A film with its surfaces parallel to the (0001) planes of Fe₆MgGe₄ (about 13 Å thick (on the ordered crystal's own axes), with Pb for the outermost Ge) was studied in r²SCAN, where its net moment equals 1.27 μB/atom.